DFT results

formula; system; method; remark; Bader charge on Ge in the ground state [e]; q_Bader(Ge) with the core hole (hole charge included) [e]
germanium (100) surface in the 2×1 reconstruction with one hydrogen atom bonded to each dimer atom; "surface Ge atom (bonded to H and 2 Ge, and to Mo of the adsorbate; 0.1 Å above the adsorbate-free surface's top heavy atom) beside reacted MoO2Cl2 (inserted into a surface Ge-Ge bond), at a coverage of 0.78/nm²"; r²SCAN on r²SCAN+rVV10 geometries; other products may be lower; 0.30; 0.03